Computed values

HSE06 ΔSCF on r²SCAN+rVV10 geometries gives a Si atom (bonded to 4 F, and to O of the surface) of intact adsorbed SiF4 on amorphous HfO$_{2}$ with 6.7 F atoms/nm² (adsorbate coverage of 0.84 per nm²) (remark: not checked against measurements; one small patch, and a learned potential made the glass; the surface is metastable, as it has a lower form; a bond of the surface opens) a XPS chemical shift of Si 2p3/2 vs. Si bonded to 4 F in SiF$_{4}$(g) of -2.43 eV.